First-principles data

DFT-r2SCAN gives Y3Mg3Ag2Zn (space group P-62m) a ⟨q_Bader⟩(Y) of 1.54 e, a ⟨q_Bader⟩(Mg) of 1.20 e, a ⟨q_Bader⟩(Ag) of -2.62 e and a ⟨q_Bader⟩(Zn) of -2.98 e. DFT-r2SCAN predicts that K1 Na1 O5 Sm1 Ta1 (space group No. 129) has a ⟨q_Bader⟩(K) of 0.85 e, a ⟨q_Bader⟩(Na) of 0.87 e, a ⟨q_Bader⟩(Sm) of 2.24 e, a ⟨q_Bader⟩(Ta) of 2.83 e and a ⟨q_Bader⟩(O) of -1.36 e. r2SCAN+rVV10 predicts that C10H14Cl2F5N3Ti (space group No. 15) has a ⟨q_Bader⟩(N) of -1.20 e, a ⟨q_Bader⟩(H) of 0.10 e, a ⟨q_Bader⟩(Ti) of 2.05 e, a ⟨q_Bader⟩(C) of 0.48 e, a ⟨q_Bader⟩(Cl) of -0.67 e and a ⟨q_Bader⟩(F) of -0.68 e. DFT-r2SCAN predicts that Ba2Au2Ge (barium gold germanide) (space group No. 12) has a ⟨q_Bader⟩(Ba) of 1.30 e, a ⟨q_Bader⟩(Au) of -1.00 e and a ⟨q_Bader⟩(Ge) of -0.59 e. DFT-r2SCAN predicts that MgScTiS4 (magnesium scandium titanium sulfide) (space group No. 74) has a ⟨q_Bader⟩(Mg) of 1.68 e, a ⟨q_Bader⟩(Sc) of 1.89 e, a ⟨q_Bader⟩(Ti) of 1.75 e and a ⟨q_Bader⟩(S) of -1.33 e. DFT-r2SCAN gives the Pt-Ag compound PtAg (space group No. 59) a ⟨q_Bader⟩(Pt) of -0.22 e and a ⟨q_Bader⟩(Ag) of 0.22 e. DFT-r2SCAN gives Y3Ru2Al9 (space group Immm) a ⟨q_Bader⟩(Y) of 1.54 e, a ⟨q_Bader⟩(Ru) of -3.02 e and a ⟨q_Bader⟩(Al) of 0.16 e. r2SCAN+rVV10 predicts that CdC2O4·3H2O (space group No. 2) has a ⟨q_Bader⟩(Cd) of 1.44 e, a ⟨q_Bader⟩(H) of 0.63 e, a ⟨q_Bader⟩(C) of 1.76 e and a ⟨q_Bader⟩(O) of -1.25 e. DFT-r2SCAN gives the Fe-Rh-Al compound FeRh6Al5 (space group No. 65) a ⟨q_Bader⟩(Fe) of 0.72 e, a ⟨q_Bader⟩(Rh) of -1.84 e and a ⟨q_Bader⟩(Al) of 2.07 e. DFT-r2SCAN gives cubic CaF2 a ⟨q_Bader⟩(Ca) of 1.69 e and a ⟨q_Bader⟩(F) of -0.85 e. r2SCAN+rVV10 predicts that TlBaScCl6 (thallium barium scandium chloride) (space group No. 163) has a ⟨q_Bader⟩(Tl) of 0.78 e, a ⟨q_Bader⟩(Ba) of 1.64 e, a ⟨q_Bader⟩(Sc) of 2.02 e and a ⟨q_Bader⟩(Cl) of -0.74 e. DFT-r2SCAN gives Zn2InRuO6 (zinc indium ruthenium oxide) (space group No. 15) a ⟨q_Bader⟩(Zn) of 1.35 e, a ⟨q_Bader⟩(In) of 1.96 e, a ⟨q_Bader⟩(Ru) of 2.13 e and a ⟨q_Bader⟩(O) of -1.13 e. r2SCAN+rVV10 gives C8H9N3O2S2 (space group No. 2) a ⟨q_Bader⟩(C) of 0.33 e, a ⟨q_Bader⟩(H) of 0.10 e, a ⟨q_Bader⟩(O) of -1.39 e, a ⟨q_Bader⟩(N) of -1.39 e and a ⟨q_Bader⟩(S) of 1.69 e. DFT-r2SCAN gives Hf2ZrTaN (hafnium zirconium tantalum nitride) (space group No. 123) a ⟨q_Bader⟩(Hf) of 1.12 e, a ⟨q_Bader⟩(Zr) of 1.21 e, a ⟨q_Bader⟩(Ta) of -1.43 e and a ⟨q_Bader⟩(N) of -2.03 e. r2SCAN+U+rVV10 predicts that FeBr2F2 (space group Cmmm) has a ⟨q_Bader⟩(Fe) of 1.91 e, a ⟨q_Bader⟩(Br) of -0.22 e and a ⟨q_Bader⟩(F) of -0.73 e. DFT-r2SCAN gives RhAl6Si2 (space group P-62m) a ⟨q_Bader⟩(Rh) of -4.44 e, a ⟨q_Bader⟩(Al) of 1.60 e and a ⟨q_Bader⟩(Si) of -2.57 e. DFT-r2SCAN predicts that LaTi2Co2 (space group I4/mmm) has a ⟨q_Bader⟩(La) of 1.19 e, a ⟨q_Bader⟩(Ti) of 1.04 e and a ⟨q_Bader⟩(Co) of -1.63 e. DFT-r2SCAN gives CaLa5Ga6 (space group Cmmm) a ⟨q_Bader⟩(Ca) of 1.31 e, a ⟨q_Bader⟩(La) of 1.20 e and a ⟨q_Bader⟩(Ga) of -1.22 e. DFT-r2SCAN gives the Ni-Rh-Pt compound Ni2RhPt5 (space group No. 55) a ⟨q_Bader⟩(Ni) of 0.51 e, a ⟨q_Bader⟩(Rh) of 0.13 e and a ⟨q_Bader⟩(Pt) of -0.23 e. DFT-r2SCAN predicts that NaPbPdF6 (sodium lead palladium fluoride) (space group No. 102) has a ⟨q_Bader⟩(Na) of 0.91 e, a ⟨q_Bader⟩(Pb) of 1.65 e, a ⟨q_Bader⟩(Pd) of 1.61 e and a ⟨q_Bader⟩(F) of -0.70 e. DFT-r2SCAN gives Al3 Ir1 Ni1 Pt1 Zr3 (space group No. 174) a ⟨q_Bader⟩(Zr) of 1.66 e, a ⟨q_Bader⟩(Ni) of -3.00 e, a ⟨q_Bader⟩(Ir) of -3.04 e, a ⟨q_Bader⟩(Pt) of -2.77 e and a ⟨q_Bader⟩(Al) of 1.28 e. DFT-r2SCAN predicts that the Sc-Zr-In compound Sc2Zr3In3 (space group No. 47) has a ⟨q_Bader⟩(Sc) of 1.27 e, a ⟨q_Bader⟩(Zr) of 0.40 e and a ⟨q_Bader⟩(In) of -1.24 e. DFT-r2SCAN gives ScNi2RuC (scandium nickel ruthenium carbide) (space group No. 123) a ⟨q_Bader⟩(Sc) of 1.60 e, a ⟨q_Bader⟩(Ni) of -0.08 e, a ⟨q_Bader⟩(Ru) of -0.36 e and a ⟨q_Bader⟩(C) of -1.10 e. DFT-r2SCAN gives the Hf-Cu-Ga compound Hf3Cu2Ga4 (space group No. 12) a ⟨q_Bader⟩(Hf) of 1.42 e, a ⟨q_Bader⟩(Cu) of -0.69 e and a ⟨q_Bader⟩(Ga) of -0.71 e. DFT-r2SCAN predicts that GdTa3O9 (gadolinium tantalum oxide) (space group No. 2) has a ⟨q_Bader⟩(Gd) of 2.19 e, a ⟨q_Bader⟩(Ta) of 3.07 e and a ⟨q_Bader⟩(O) of -1.27 e. DFT-r2SCAN gives LaNiP (lanthanum nickel phosphide) (space group No. 194) a ⟨q_Bader⟩(La) of 1.55 e, a ⟨q_Bader⟩(Ni) of -0.33 e and a ⟨q_Bader⟩(P) of -1.23 e. DFT-r2SCAN gives Rh2Al (space group Cmcm) a ⟨q_Bader⟩(Rh) of -1.07 e and a ⟨q_Bader⟩(Al) of 2.13 e. DFT-r2SCAN gives BaAu2Al2 (space group I4/mmm) a ⟨q_Bader⟩(Ba) of 1.32 e, a ⟨q_Bader⟩(Au) of -2.25 e and a ⟨q_Bader⟩(Al) of 1.59 e. r2SCAN+rVV10 gives Zr3NbTe8 (zirconium niobium telluride) (space group No. 166) a ⟨q_Bader⟩(Zr) of 1.71 e, a ⟨q_Bader⟩(Nb) of 1.32 e and a ⟨q_Bader⟩(Te) of -0.81 e. DFT-r2SCAN gives the Ta-Al compound Ta4Al5 (space group No. 139) a ⟨q_Bader⟩(Ta) of -0.32 e and a ⟨q_Bader⟩(Al) of 0.26 e. DFT-r2SCAN gives SrCa2MgF8 (space group P2/m) a ⟨q_Bader⟩(Sr) of 1.71 e, a ⟨q_Bader⟩(Ca) of 1.69 e, a ⟨q_Bader⟩(Mg) of 1.81 e and a ⟨q_Bader⟩(F) of -0.86 e. DFT-r2SCAN predicts that C1 N1 Na1 O1 (space group No. 160) has a ⟨q_Bader⟩(Na) of 0.89 e, a ⟨q_Bader⟩(C) of 1.97 e, a ⟨q_Bader⟩(O) of -1.33 e and a ⟨q_Bader⟩(N) of -1.54 e.